DFT results

rutile TiO2 ((101) film strained 25% of the way to the lattice of SnO2, space group P1, the ideal rutile cell's axes, single domain at 0 K and fixed strain) was studied in PBEsol (remark: the same calculation in r2SCAN+rVV10 missed its lab check; its symmetry isn't settled; undoped rutile TiO2 comes out much too soft), where its orientationally averaged static dielectric constant equals 349, its zero-frequency dielectric constant for E ⊥ film plane equals 413, its εa(0) equals 207, its static dielectric tensor component εbb equals 193 and its c-axis static dielectric constant equals 650.
Within r2SCAN+rVV10, the reaction [C2H5O]* + Ru(EtCp)(dmpd) → dmpd* + [C2H5O]Ru(EtCp) (Ru(EtCp)(dmpd) = (2,4-dimethylpentadienyl)(ethylcyclopentadienyl)ruthenium) at a full inhibitor layer of ethanol (bound by EtOH → C2H5O* + ½ H2; 6.7 per nm²), less one molecule per cell, on bare TiN(100) (1.78 nm² cell) (remark: not checked against measurements; from a constrained structure, not a true saddle) is found to have a transition-state level, with the zero of energy at the separated reactants of 4.78 eV and a transition-state energy relative to the adsorbed state of 5.49 eV.
Within PBEsol on HSE06 geometries, the (H_i + V_Si) complex in diamond cubic Si (defect charge -1, total spin 1, approximate point group C3v) (remark: the ground state is unsure) is found to have a total net spin on hydrogen atoms of 0.07 electrons and a total net spin on silicon atoms of 1.93 electrons.
A surface O atom (bonded to 2 Al, and to B of the adsorbate; accepting an H bond from O; 0.1 Å above the adsorbate-free surface's top heavy atom) beside the adsorbed product of the step O-H* + B2H6 → O-B2H5* + H2 on (0001)-oriented α-Al2O3 with its surface hydroxylated to 15.3 bridging OH per nm² (at a coverage of 0.73/nm²) was studied in HSE06 ΔSCF on r2SCAN+rVV10 geometries (remark: its lab check passed, but had no case like this; the product may have lower forms), where its O 1s XPS peak position on a binding-energy scale zeroed at the adsorbate-free surface's vacuum level and calibrated with one measured line equals 535.50 eV and its O 1s binding energy shift relative to the substrate peak equals 1.34 eV.